Relaxed structures from a DFT study of the etch step *ZrBr + HBr(g) → *ZrBr-Br + H (on 1 O), where Br is shared with Zr (HBr splitting its H-Br bond; once the site has reacted with 1 HBr) on bare monoclinic ZrO2(001)

They can include metastable forms, forms that only their symmetry keeps from distorting, and reference structures, such as a clean host or a free molecule. Many lattices were held, and may come from another functional. Learned potentials proposed many of the starting structures, and made any amorphous part.

A slab (2 Br, 2 H, 64 O and 32 Zr atoms), relaxed in r2SCAN+rVV10 with the first 24 atoms held:
100
Lattice="10.2553 0 0 0 10.4642 0 0 0 25" pbc="T T F"
O 4.068 3.734 6
O 9.196 3.734 6
O 4.068 8.966 6
O 9.196 8.966 6
O 1.314 1.067 6.239
O 6.441 1.067 6.239
O 1.314 6.299 6.239
O 6.441 6.299 6.239
Zr 2.827 5.001 6.896
Zr 7.954 5.001 6.896
Zr 2.827 10.233 6.896
Zr 7.954 10.233 6.896
Zr 0.121 2.426 7.085
Zr 5.249 2.426 7.085
Zr 0.121 7.658 7.085
Zr 5.249 7.658 7.085
O 1.55 3.726 7.686
O 6.678 3.726 7.686
O 1.55 8.959 7.686
O 6.678 8.959 7.686
O 3.697 1.302 7.989
O 8.825 1.302 7.989
O 3.697 6.534 7.989
O 8.825 6.534 7.989
O 3.957 3.991 8.603
O 9.083 3.99 8.605
O 3.955 9.225 8.595
O 9.074 9.225 8.616
O 0.931 1.574 8.973
O 6.06 1.568 8.98
O 0.937 6.81 8.956
O 6.068 6.805 8.953
Zr 2.496 2.835 9.5
Zr 7.622 2.834 9.495
Zr 2.492 8.078 9.496
Zr 7.628 8.053 9.511
Zr 4.81 0.218 9.829
Zr 9.935 0.232 9.827
Zr 4.824 5.466 9.796
Zr 9.941 5.473 9.802
O 1.225 4.171 10.341
O 6.364 4.185 10.333
O 6.323 9.347 10.404
O 1.203 9.393 10.371
O 8.363 1.309 10.745
O 8.417 6.547 10.714
O 3.291 6.554 10.707
O 3.25 1.305 10.752
O 3.609 3.862 11.222
O 8.73 3.875 11.227
O 3.615 9.127 11.175
O 8.743 9.126 11.239
O 0.576 6.322 11.621
O 5.713 6.313 11.631
O 5.611 1.018 11.676
O 0.5 1.067 11.657
Zr 2.1 5 12.135
Zr 7.197 4.968 12.155
Zr 7.205 10.217 12.175
Zr 2.108 10.264 12.165
Zr 4.402 7.645 12.443
Zr 4.321 2.356 12.526
Zr 9.462 2.374 12.49
Zr 9.633 7.69 12.501
O 5.908 3.62 12.982
O 0.712 3.76 13.05
O 0.839 9.007 13.103
O 5.803 9.108 13.221
O 3.046 6.411 13.288
O 8.126 6.479 13.336
O 8.001 1.22 13.373
O 2.752 1.328 13.414
O 3.277 9.053 13.765
O 3.157 3.931 13.899
O 8.287 3.9 13.938
O 8.348 9.116 13.914
O 0.297 6.826 14.31
O 5.373 6.785 14.307
O 5.229 1.448 14.371
O 0.1 1.542 14.358
Zr 1.584 2.847 14.769
Zr 6.672 2.832 14.884
Zr 7.074 7.724 14.869
Zr 4.697 10.06 14.909
Zr 9.379 5.365 14.963
Zr 4.025 5.48 15.041
Zr 1.68 8.262 15.021
Zr 9.066 0.247 15.155
O 5.564 4.248 15.697
O 0.498 4.154 15.751
O 0.213 9.376 15.8
O 2.777 6.718 15.91
O 6.156 9.193 15.882
O 7.731 1.503 15.968
O 8.121 6.475 16.001
O 3.068 9.636 16.153
Br 3.129 2.384 16.919
H 2.867 9.997 17.022
H 1.183 1.702 17.822
Br 10.026 1.405 18.034

A slab (2 Br, 2 H, 64 O and 32 Zr atoms), relaxed in r2SCAN+rVV10 with the first 24 atoms held:
100
Lattice="10.2553 0 0 0 10.4642 0 0 0 25" pbc="T T F"
O 4.068 3.734 6
O 9.196 3.734 6
O 4.068 8.966 6
O 9.196 8.966 6
O 1.314 1.067 6.239
O 6.441 1.067 6.239
O 1.314 6.299 6.239
O 6.441 6.299 6.239
Zr 2.827 5.001 6.896
Zr 7.954 5.001 6.896
Zr 2.827 10.233 6.896
Zr 7.954 10.233 6.896
Zr 0.121 2.426 7.085
Zr 5.249 2.426 7.085
Zr 0.121 7.658 7.085
Zr 5.249 7.658 7.085
O 1.55 3.726 7.686
O 6.678 3.726 7.686
O 1.55 8.959 7.686
O 6.678 8.959 7.686
O 3.697 1.302 7.989
O 8.825 1.302 7.989
O 3.697 6.534 7.989
O 8.825 6.534 7.989
O 3.955 3.99 8.608
O 9.084 3.992 8.604
O 3.952 9.226 8.595
O 9.074 9.226 8.614
O 0.932 1.574 8.969
O 6.059 1.569 8.979
O 0.935 6.811 8.957
O 6.068 6.806 8.953
Zr 2.492 2.837 9.504
Zr 7.622 2.836 9.494
Zr 2.488 8.08 9.498
Zr 7.628 8.057 9.509
Zr 4.802 0.223 9.825
Zr 9.932 0.237 9.825
Zr 4.824 5.468 9.797
Zr 9.942 5.473 9.806
O 1.229 4.178 10.342
O 6.366 4.188 10.331
O 6.314 9.347 10.4
O 1.196 9.393 10.373
O 8.367 1.319 10.743
O 3.29 6.556 10.71
O 8.422 6.559 10.72
O 3.247 1.308 10.753
O 3.611 3.862 11.235
O 8.736 3.888 11.222
O 3.606 9.129 11.175
O 8.732 9.137 11.234
O 0.512 1.086 11.643
O 0.578 6.328 11.629
O 5.71 6.312 11.632
O 5.607 1.022 11.671
Zr 2.106 5.006 12.145
Zr 7.197 4.969 12.156
Zr 7.183 10.212 12.17
Zr 2.103 10.269 12.163
Zr 4.394 7.64 12.442
Zr 4.33 2.364 12.536
Zr 9.472 2.386 12.483
Zr 9.615 7.693 12.495
O 5.935 3.601 12.976
O 0.722 3.771 13.048
O 0.801 9.045 13.109
O 5.776 9.111 13.216
O 3.059 6.399 13.299
O 8.109 6.48 13.341
O 7.999 1.219 13.361
O 2.779 1.314 13.428
O 3.251 9.047 13.763
O 3.175 3.936 13.936
O 8.305 3.9 13.927
O 8.324 9.091 13.9
O 0.113 1.55 14.329
O 5.364 6.781 14.309
O 0.272 6.863 14.307
O 5.263 1.436 14.378
Zr 1.593 2.846 14.78
Zr 6.712 2.811 14.88
Zr 7.058 7.715 14.893
Zr 4.672 10.072 14.906
Zr 9.39 5.368 14.955
Zr 1.658 8.289 15.018
Zr 9.064 0.236 15.087
Zr 4.031 5.497 15.091
O 5.576 4.191 15.67
O 0.496 4.158 15.752
O 0.227 9.467 15.837
O 2.678 6.726 15.874
O 6.174 9.247 15.851
O 7.876 1.545 15.99
O 8.136 6.47 16.007
O 3.111 9.551 16.227
Br 3.007 2.239 16.928
H 2.756 10.19 16.861
H 4.165 7.574 17.65
Br 5.183 6.572 17.758

A slab (2 Br, 2 H, 64 O and 32 Zr atoms), relaxed in r2SCAN+rVV10 with the first 24 atoms held:
100
Lattice="10.2553 0 0 0 10.4642 0 0 0 25" pbc="T T F"
O 4.068 3.734 6
O 9.196 3.734 6
O 4.068 8.966 6
O 9.196 8.966 6
O 1.314 1.067 6.239
O 6.441 1.067 6.239
O 1.314 6.299 6.239
O 6.441 6.299 6.239
Zr 2.827 5.001 6.896
Zr 7.954 5.001 6.896
Zr 2.827 10.233 6.896
Zr 7.954 10.233 6.896
Zr 0.121 2.426 7.085
Zr 5.249 2.426 7.085
Zr 0.121 7.658 7.085
Zr 5.249 7.658 7.085
O 1.55 3.726 7.686
O 6.678 3.726 7.686
O 1.55 8.959 7.686
O 6.678 8.959 7.686
O 3.697 1.302 7.989
O 8.825 1.302 7.989
O 3.697 6.534 7.989
O 8.825 6.534 7.989
O 3.956 3.99 8.604
O 9.081 3.991 8.606
O 3.956 9.228 8.591
O 9.072 9.226 8.62
O 6.068 6.805 8.95
O 0.929 1.577 8.973
O 6.058 1.57 8.98
O 0.934 6.812 8.958
Zr 2.495 2.836 9.501
Zr 7.62 2.836 9.499
Zr 2.492 8.08 9.493
Zr 7.624 8.057 9.513
Zr 4.804 0.222 9.827
Zr 9.932 0.236 9.828
Zr 4.824 5.466 9.794
Zr 9.939 5.474 9.803
O 1.227 4.177 10.337
O 6.362 4.184 10.338
O 1.202 9.399 10.361
O 6.321 9.355 10.401
O 3.292 6.556 10.704
O 8.417 6.551 10.717
O 3.247 1.308 10.754
O 8.363 1.314 10.751
O 3.609 3.863 11.226
O 8.729 3.879 11.229
O 3.615 9.131 11.163
O 8.735 9.131 11.248
O 0.569 6.319 11.629
O 5.717 6.322 11.618
O 5.611 1.032 11.678
O 0.504 1.074 11.657
Zr 2.096 4.997 12.136
Zr 7.201 4.98 12.157
Zr 7.195 10.224 12.177
Zr 2.108 10.267 12.155
Zr 4.403 7.643 12.432
Zr 4.329 2.37 12.538
Zr 9.462 2.378 12.497
Zr 9.628 7.692 12.502
O 5.903 3.649 12.998
O 0.716 3.756 13.042
O 0.839 9.004 13.084
O 5.796 9.115 13.213
O 3.044 6.409 13.284
O 8.113 6.499 13.342
O 7.999 1.219 13.386
O 2.796 1.293 13.436
O 3.273 9.039 13.737
O 3.155 3.924 13.908
O 8.287 3.923 13.927
O 8.343 9.121 13.938
O 5.379 6.778 14.289
O 0.281 6.853 14.328
O 5.261 1.477 14.387
O 0.1 1.55 14.359
Zr 1.574 2.851 14.787
Zr 6.688 2.862 14.901
Zr 7.045 7.752 14.88
Zr 4.637 10.106 14.882
Zr 9.363 5.387 14.968
Zr 4.032 5.478 15.035
Zr 1.709 8.266 14.999
Zr 9.057 0.244 15.154
O 0.479 4.169 15.747
O 5.558 4.256 15.728
O 0.323 9.48 15.773
O 2.792 6.719 15.903
O 6.077 9.219 15.864
O 7.857 1.63 15.988
O 8.093 6.489 16.004
O 3.077 9.612 16.166
H 2.695 10.214 16.818
Br 2.994 2.277 16.938
Br 8.545 9.551 17.897
H 7.223 10.039 18.129

A slab (2 Br, 2 H, 64 O and 32 Zr atoms), relaxed in r2SCAN+rVV10 with the first 24 atoms held:
100
Lattice="10.2553 0 0 0 10.4642 0 0 0 25" pbc="T T F"
O 4.068 3.734 6
O 9.196 3.734 6
O 4.068 8.966 6
O 9.196 8.966 6
O 1.314 1.067 6.239
O 6.441 1.067 6.239
O 1.314 6.299 6.239
O 6.441 6.299 6.239
Zr 2.827 5.001 6.896
Zr 7.954 5.001 6.896
Zr 2.827 10.233 6.896
Zr 7.954 10.233 6.896
Zr 0.121 2.426 7.085
Zr 5.249 2.426 7.085
Zr 0.121 7.658 7.085
Zr 5.249 7.658 7.085
O 1.55 3.726 7.686
O 6.678 3.726 7.686
O 1.55 8.959 7.686
O 6.678 8.959 7.686
O 3.697 1.302 7.989
O 8.825 1.302 7.989
O 3.697 6.534 7.989
O 8.825 6.534 7.989
O 3.956 3.99 8.605
O 9.081 3.991 8.606
O 3.957 9.227 8.59
O 9.072 9.227 8.618
O 0.927 1.578 8.975
O 6.059 1.57 8.981
O 0.934 6.813 8.958
O 6.068 6.805 8.951
Zr 2.494 2.837 9.502
Zr 7.621 2.835 9.499
Zr 2.493 8.08 9.493
Zr 7.626 8.056 9.512
Zr 4.805 0.222 9.827
Zr 9.932 0.236 9.828
Zr 4.824 5.467 9.796
Zr 9.94 5.474 9.802
O 1.227 4.177 10.338
O 6.361 4.182 10.338
O 1.205 9.403 10.359
O 6.322 9.356 10.398
O 8.416 6.549 10.716
O 3.291 6.556 10.706
O 3.246 1.308 10.753
O 8.359 1.311 10.753
O 3.607 3.863 11.228
O 8.729 3.874 11.229
O 3.616 9.13 11.162
O 8.738 9.129 11.243
O 0.569 6.316 11.627
O 5.715 6.318 11.623
O 5.608 1.028 11.68
O 0.499 1.071 11.661
Zr 2.094 4.997 12.139
Zr 7.2 4.976 12.156
Zr 7.199 10.224 12.173
Zr 2.11 10.27 12.154
Zr 4.401 7.643 12.432
Zr 4.326 2.369 12.538
Zr 9.458 2.374 12.502
Zr 9.628 7.691 12.499
O 5.902 3.645 12.998
O 0.713 3.752 13.043
O 0.846 8.997 13.077
O 5.802 9.11 13.209
O 3.038 6.415 13.287
O 8.114 6.494 13.342
O 7.994 1.216 13.39
O 2.782 1.306 13.43
O 3.28 9.048 13.737
O 3.153 3.928 13.91
O 8.285 3.922 13.929
O 8.353 9.118 13.929
O 0.287 6.845 14.319
O 5.372 6.784 14.297
O 0.095 1.542 14.368
O 5.253 1.475 14.391
Zr 1.573 2.847 14.786
Zr 6.683 2.862 14.903
Zr 7.052 7.749 14.869
Zr 4.657 10.098 14.891
Zr 9.366 5.387 14.967
Zr 4.028 5.48 15.039
Zr 1.714 8.262 14.989
Zr 9.052 0.239 15.163
O 0.479 4.169 15.746
O 5.557 4.261 15.727
O 0.31 9.452 15.771
O 2.784 6.718 15.909
O 6.118 9.23 15.852
O 7.855 1.636 15.987
O 8.118 6.513 16.01
O 3.086 9.606 16.163
H 2.724 10.203 16.83
Br 2.983 2.273 16.94
Br 8.465 9.79 18.03
H 9.566 8.884 18.059

A slab (2 Br, 2 H, 64 O and 32 Zr atoms), relaxed in r2SCAN+rVV10 with the first 24 atoms held:
100
Lattice="10.2553 0 0 0 10.4642 0 0 0 25" pbc="T T F"
O 4.068 3.734 6
O 9.196 3.734 6
O 4.068 8.966 6
O 9.196 8.966 6
O 1.314 1.067 6.239
O 6.441 1.067 6.239
O 1.314 6.299 6.239
O 6.441 6.299 6.239
Zr 2.827 5.001 6.896
Zr 7.954 5.001 6.896
Zr 2.827 10.233 6.896
Zr 7.954 10.233 6.896
Zr 0.121 2.426 7.085
Zr 5.249 2.426 7.085
Zr 0.121 7.658 7.085
Zr 5.249 7.658 7.085
O 1.55 3.726 7.686
O 6.678 3.726 7.686
O 1.55 8.959 7.686
O 6.678 8.959 7.686
O 3.697 1.302 7.989
O 8.825 1.302 7.989
O 3.697 6.534 7.989
O 8.825 6.534 7.989
O 3.956 3.991 8.604
O 9.082 3.991 8.605
O 3.955 9.226 8.595
O 9.074 9.225 8.616
O 0.93 1.576 8.973
O 6.059 1.569 8.98
O 0.936 6.811 8.955
O 6.067 6.806 8.953
Zr 2.495 2.837 9.501
Zr 7.62 2.836 9.496
Zr 2.491 8.08 9.496
Zr 7.627 8.055 9.511
Zr 4.809 0.219 9.829
Zr 9.933 0.234 9.826
Zr 4.822 5.468 9.796
Zr 9.94 5.474 9.802
O 1.225 4.174 10.342
O 6.363 4.186 10.335
O 6.322 9.348 10.405
O 1.203 9.398 10.369
O 8.362 1.312 10.747
O 8.417 6.55 10.714
O 3.29 6.556 10.707
O 3.25 1.307 10.751
O 3.608 3.865 11.223
O 8.729 3.879 11.228
O 3.614 9.131 11.173
O 8.743 9.13 11.237
O 0.575 6.325 11.62
O 5.712 6.317 11.63
O 5.609 1.021 11.678
O 0.499 1.071 11.656
Zr 2.1 5.005 12.135
Zr 7.196 4.973 12.157
Zr 7.207 10.221 12.175
Zr 2.108 10.27 12.163
Zr 4.402 7.65 12.442
Zr 4.322 2.361 12.528
Zr 9.46 2.379 12.491
Zr 9.633 7.694 12.499
O 5.907 3.626 12.986
O 0.711 3.765 13.051
O 0.841 9.01 13.098
O 5.804 9.112 13.222
O 3.048 6.415 13.288
O 8.126 6.485 13.335
O 7.999 1.225 13.375
O 2.75 1.336 13.414
O 3.279 9.06 13.762
O 3.157 3.937 13.9
O 8.285 3.905 13.938
O 8.349 9.122 13.912
O 0.3 6.832 14.306
O 5.374 6.79 14.308
O 0.099 1.546 14.359
O 5.225 1.456 14.378
Zr 1.584 2.85 14.766
Zr 6.671 2.84 14.889
Zr 7.075 7.728 14.868
Zr 4.7 10.064 14.909
Zr 9.383 5.369 14.961
Zr 4.024 5.486 15.043
Zr 1.682 8.269 15.018
Zr 9.063 0.252 15.157
O 5.559 4.254 15.704
O 0.496 4.156 15.75
O 0.214 9.38 15.793
O 2.777 6.727 15.909
O 6.162 9.201 15.881
O 7.734 1.515 15.969
O 8.124 6.479 15.999
O 3.068 9.651 16.149
Br 3.101 2.403 16.935
H 2.856 10.027 17.009
H 1.139 1.743 17.814
Br 10.018 1.34 18.082

A slab (1 Br, 1 H, 64 O and 32 Zr atoms), relaxed in r2SCAN+rVV10 with the first 24 atoms held:
98
Lattice="10.2553 0 0 0 10.4642 0 0 0 27.5" pbc="T T F"
O 4.068 3.734 6
O 9.196 3.734 6
O 4.068 8.966 6
O 9.196 8.966 6
O 1.314 1.067 6.239
O 6.441 1.067 6.239
O 1.314 6.299 6.239
O 6.441 6.299 6.239
Zr 2.827 5.001 6.896
Zr 7.954 5.001 6.896
Zr 2.827 10.233 6.896
Zr 7.954 10.233 6.896
Zr 0.121 2.426 7.085
Zr 5.249 2.426 7.085
Zr 0.121 7.658 7.085
Zr 5.249 7.658 7.085
O 1.55 3.726 7.686
O 6.678 3.726 7.686
O 1.55 8.959 7.686
O 6.678 8.959 7.686
O 3.697 1.302 7.989
O 8.825 1.302 7.989
O 3.697 6.534 7.989
O 8.825 6.534 7.989
O 3.958 3.99 8.605
O 9.083 3.991 8.605
O 3.954 9.226 8.596
O 9.076 9.225 8.613
O 0.934 1.571 8.971
O 6.059 1.568 8.981
O 0.936 6.81 8.957
O 6.07 6.802 8.953
Zr 2.498 2.832 9.501
Zr 7.623 2.833 9.497
Zr 2.491 8.077 9.498
Zr 7.632 8.052 9.508
Zr 4.807 0.219 9.829
Zr 9.936 0.232 9.827
Zr 4.828 5.464 9.797
Zr 9.942 5.473 9.805
O 1.228 4.171 10.339
O 6.364 4.178 10.342
O 6.321 9.345 10.401
O 1.198 9.386 10.378
O 8.367 1.31 10.744
O 3.295 6.553 10.705
O 8.421 6.55 10.715
O 3.249 1.301 10.752
O 3.613 3.853 11.227
O 8.733 3.879 11.228
O 3.611 9.126 11.176
O 8.744 9.129 11.232
O 0.581 6.325 11.629
O 5.716 6.309 11.634
O 5.612 1.019 11.678
O 0.509 1.075 11.652
Zr 2.1 4.989 12.136
Zr 7.2 4.964 12.162
Zr 7.2 10.21 12.168
Zr 2.109 10.267 12.168
Zr 4.398 7.639 12.44
Zr 4.333 2.358 12.539
Zr 9.471 2.38 12.491
Zr 9.636 7.697 12.499
O 5.917 3.618 13.004
O 0.712 3.766 13.049
O 0.82 9.04 13.126
O 5.793 9.105 13.214
O 3.06 6.387 13.282
O 8.133 6.479 13.333
O 8 1.218 13.368
O 2.784 1.307 13.427
O 3.268 9.031 13.766
O 3.16 3.92 13.908
O 8.29 3.904 13.94
O 8.337 9.103 13.89
O 0.113 1.545 14.344
O 5.374 6.778 14.311
O 0.291 6.863 14.327
O 5.263 1.445 14.398
Zr 1.587 2.845 14.792
Zr 6.694 2.838 14.911
Zr 7.066 7.723 14.866
Zr 4.685 10.066 14.906
Zr 9.381 5.378 14.959
Zr 4.02 5.478 15.043
Zr 1.674 8.295 15.04
Zr 9.058 0.24 15.101
O 0.489 4.165 15.746
O 5.569 4.244 15.706
O 0.214 9.453 15.839
O 2.775 6.74 15.891
O 6.168 9.217 15.863
O 7.864 1.557 15.995
O 8.115 6.479 16
O 3.064 9.651 16.161
Br 3.011 2.339 16.942
H 2.779 10.185 16.912

A slab (2 Br, 2 H, 64 O and 32 Zr atoms), relaxed in r2SCAN+rVV10 with the first 24 atoms held:
100
Lattice="10.2553 0 0 0 10.4642 0 0 0 27.5" pbc="T T F"
O 4.068 3.734 6
O 9.196 3.734 6
O 4.068 8.966 6
O 9.196 8.966 6
O 1.314 1.067 6.239
O 6.441 1.067 6.239
O 1.314 6.299 6.239
O 6.441 6.299 6.239
Zr 2.827 5.001 6.896
Zr 7.954 5.001 6.896
Zr 2.827 10.233 6.896
Zr 7.954 10.233 6.896
Zr 0.121 2.426 7.085
Zr 5.249 2.426 7.085
Zr 0.121 7.658 7.085
Zr 5.249 7.658 7.085
O 1.55 3.726 7.686
O 6.678 3.726 7.686
O 1.55 8.959 7.686
O 6.678 8.959 7.686
O 3.697 1.302 7.989
O 8.825 1.302 7.989
O 3.697 6.534 7.989
O 8.825 6.534 7.989
O 3.957 3.991 8.604
O 9.083 3.99 8.605
O 3.956 9.225 8.594
O 9.075 9.225 8.615
O 0.93 1.576 8.975
O 6.06 1.567 8.981
O 0.937 6.811 8.956
O 6.068 6.804 8.954
Zr 2.497 2.834 9.5
Zr 7.622 2.833 9.496
Zr 2.494 8.078 9.496
Zr 7.63 8.052 9.51
Zr 4.812 0.216 9.83
Zr 9.935 0.233 9.827
Zr 4.825 5.465 9.797
Zr 9.943 5.472 9.801
O 1.227 4.171 10.341
O 6.364 4.182 10.336
O 6.325 9.344 10.406
O 1.207 9.398 10.367
O 8.362 1.308 10.749
O 8.419 6.546 10.715
O 3.292 6.553 10.708
O 3.252 1.304 10.751
O 3.61 3.86 11.222
O 8.731 3.872 11.229
O 3.617 9.126 11.173
O 8.747 9.125 11.236
O 0.577 6.317 11.619
O 5.712 6.31 11.635
O 5.612 1.014 11.68
O 0.498 1.065 11.66
Zr 2.101 4.999 12.135
Zr 7.199 4.964 12.158
Zr 7.211 10.213 12.177
Zr 2.109 10.266 12.164
Zr 4.403 7.646 12.443
Zr 4.324 2.355 12.527
Zr 9.458 2.373 12.495
Zr 9.634 7.687 12.498
O 5.907 3.62 12.988
O 0.71 3.759 13.05
O 0.848 8.996 13.092
O 5.809 9.105 13.223
O 3.046 6.415 13.289
O 8.127 6.476 13.336
O 8.001 1.216 13.38
O 2.749 1.334 13.412
O 3.283 9.06 13.762
O 3.157 3.932 13.899
O 8.286 3.897 13.939
O 8.357 9.112 13.912
O 0.302 6.821 14.304
O 5.374 6.791 14.316
O 5.226 1.447 14.38
O 0.1 1.537 14.363
Zr 1.588 2.84 14.764
Zr 6.67 2.832 14.893
Zr 7.083 7.72 14.87
Zr 4.709 10.054 14.913
Zr 9.387 5.359 14.961
Zr 4.026 5.481 15.041
Zr 1.688 8.256 15.011
Zr 9.066 0.245 15.164
O 5.555 4.243 15.708
O 0.497 4.143 15.751
O 0.225 9.369 15.785
O 2.774 6.708 15.911
O 6.181 9.201 15.881
O 7.737 1.513 15.974
O 8.129 6.469 16
O 3.089 9.61 16.159
Br 3.094 2.353 16.93
H 2.898 9.947 17.039
H 1.159 1.617 17.79
Br 10.022 1.274 18.065

A slab (2 Br, 2 H, 64 O and 32 Zr atoms), relaxed in r2SCAN+rVV10 with the first 24 atoms held:
100
Lattice="10.2553 0 0 0 10.4642 0 0 0 27.5" pbc="T T F"
O 4.068 3.734 6
O 9.196 3.734 6
O 4.068 8.966 6
O 9.196 8.966 6
O 1.314 1.067 6.239
O 6.441 1.067 6.239
O 1.314 6.299 6.239
O 6.441 6.299 6.239
Zr 2.827 5.001 6.896
Zr 7.954 5.001 6.896
Zr 2.827 10.233 6.896
Zr 7.954 10.233 6.896
Zr 0.121 2.426 7.085
Zr 5.249 2.426 7.085
Zr 0.121 7.658 7.085
Zr 5.249 7.658 7.085
O 1.55 3.726 7.686
O 6.678 3.726 7.686
O 1.55 8.959 7.686
O 6.678 8.959 7.686
O 3.697 1.302 7.989
O 8.825 1.302 7.989
O 3.697 6.534 7.989
O 8.825 6.534 7.989
O 3.958 3.991 8.603
O 9.082 3.99 8.605
O 3.956 9.225 8.595
O 9.074 9.225 8.616
O 0.93 1.575 8.974
O 6.06 1.568 8.981
O 0.936 6.811 8.956
O 6.068 6.805 8.954
Zr 2.497 2.835 9.5
Zr 7.622 2.834 9.497
Zr 2.492 8.079 9.497
Zr 7.629 8.053 9.511
Zr 4.812 0.216 9.831
Zr 9.934 0.234 9.827
Zr 4.824 5.466 9.797
Zr 9.942 5.472 9.802
O 1.228 4.173 10.34
O 6.365 4.184 10.336
O 6.324 9.345 10.407
O 1.204 9.397 10.368
O 8.362 1.31 10.749
O 8.419 6.548 10.716
O 3.291 6.554 10.707
O 3.252 1.305 10.751
O 3.611 3.862 11.221
O 8.731 3.876 11.23
O 3.614 9.128 11.174
O 8.745 9.127 11.239
O 0.576 6.321 11.622
O 5.712 6.313 11.634
O 5.612 1.016 11.68
O 0.498 1.069 11.658
Zr 2.103 5.001 12.134
Zr 7.198 4.969 12.159
Zr 7.209 10.216 12.179
Zr 2.107 10.269 12.164
Zr 4.402 7.648 12.443
Zr 4.325 2.358 12.526
Zr 9.459 2.376 12.494
Zr 9.634 7.691 12.5
O 5.911 3.621 12.987
O 0.714 3.76 13.048
O 0.842 9.007 13.098
O 5.806 9.108 13.223
O 3.047 6.414 13.288
O 8.127 6.481 13.338
O 8 1.22 13.38
O 2.752 1.335 13.413
O 3.28 9.059 13.763
O 3.16 3.935 13.897
O 8.288 3.902 13.942
O 8.351 9.118 13.915
O 0.3 6.83 14.309
O 5.373 6.79 14.312
O 0.1 1.542 14.362
O 5.227 1.452 14.381
Zr 1.588 2.846 14.763
Zr 6.672 2.837 14.894
Zr 7.077 7.725 14.872
Zr 4.702 10.061 14.911
Zr 9.385 5.367 14.965
Zr 4.023 5.484 15.042
Zr 1.683 8.267 15.017
Zr 9.065 0.25 15.163
O 0.5 4.153 15.748
O 5.559 4.252 15.704
O 0.217 9.378 15.796
O 2.775 6.724 15.908
O 6.166 9.2 15.883
O 7.738 1.515 15.976
O 8.125 6.476 16.003
O 3.073 9.643 16.153
Br 3.102 2.399 16.933
H 2.869 10.007 17.02
H 1.143 1.736 17.813
Br 10.027 1.326 18.098

A slab (2 Br, 2 H, 64 O and 32 Zr atoms), relaxed in r2SCAN+rVV10 with the first 24 atoms held:
100
Lattice="10.2553 0 0 0 10.4642 0 0 0 27.5" pbc="T T F"
O 4.068 3.734 6
O 9.196 3.734 6
O 4.068 8.966 6
O 9.196 8.966 6
O 1.314 1.067 6.239
O 6.441 1.067 6.239
O 1.314 6.299 6.239
O 6.441 6.299 6.239
Zr 2.827 5.001 6.896
Zr 7.954 5.001 6.896
Zr 2.827 10.233 6.896
Zr 7.954 10.233 6.896
Zr 0.121 2.426 7.085
Zr 5.249 2.426 7.085
Zr 0.121 7.658 7.085
Zr 5.249 7.658 7.085
O 1.55 3.726 7.686
O 6.678 3.726 7.686
O 1.55 8.959 7.686
O 6.678 8.959 7.686
O 3.697 1.302 7.989
O 8.825 1.302 7.989
O 3.697 6.534 7.989
O 8.825 6.534 7.989
O 3.956 3.99 8.608
O 9.085 3.992 8.604
O 3.953 9.225 8.595
O 9.074 9.226 8.614
O 0.932 1.574 8.971
O 6.06 1.568 8.98
O 0.936 6.811 8.958
O 6.069 6.805 8.954
Zr 2.494 2.835 9.504
Zr 7.624 2.834 9.495
Zr 2.49 8.079 9.498
Zr 7.63 8.055 9.509
Zr 4.805 0.22 9.826
Zr 9.933 0.235 9.826
Zr 4.826 5.466 9.798
Zr 9.944 5.472 9.807
O 1.232 4.177 10.342
O 6.368 4.186 10.332
O 6.316 9.344 10.402
O 1.197 9.391 10.373
O 8.368 1.316 10.745
O 3.292 6.553 10.71
O 8.424 6.556 10.72
O 3.249 1.305 10.753
O 3.614 3.858 11.236
O 8.739 3.884 11.224
O 3.606 9.125 11.176
O 8.735 9.134 11.235
O 0.512 1.082 11.647
O 0.579 6.324 11.631
O 5.711 6.307 11.635
O 5.609 1.017 11.673
Zr 2.108 5.002 12.145
Zr 7.201 4.963 12.158
Zr 7.187 10.207 12.173
Zr 2.103 10.267 12.165
Zr 4.394 7.637 12.442
Zr 4.334 2.359 12.537
Zr 9.472 2.383 12.488
Zr 9.618 7.69 12.497
O 5.94 3.594 12.979
O 0.726 3.767 13.05
O 0.805 9.04 13.111
O 5.78 9.104 13.217
O 3.062 6.394 13.3
O 8.114 6.474 13.344
O 8.002 1.213 13.367
O 2.78 1.312 13.428
O 3.255 9.042 13.765
O 3.18 3.931 13.938
O 8.31 3.894 13.93
O 8.328 9.086 13.904
O 0.116 1.546 14.335
O 5.367 6.776 14.314
O 0.275 6.86 14.309
O 5.268 1.429 14.38
Zr 1.598 2.84 14.782
Zr 6.718 2.803 14.884
Zr 7.063 7.707 14.897
Zr 4.68 10.064 14.907
Zr 9.396 5.363 14.956
Zr 1.663 8.282 15.019
Zr 9.068 0.23 15.094
Zr 4.036 5.489 15.095
O 5.582 4.184 15.674
O 0.502 4.153 15.753
O 0.233 9.46 15.841
O 2.68 6.717 15.875
O 6.182 9.242 15.854
O 7.88 1.538 15.996
O 8.142 6.463 16.01
O 3.121 9.539 16.231
Br 3.014 2.231 16.928
H 2.766 10.177 16.865
H 4.171 7.575 17.647
Br 5.18 6.565 17.761
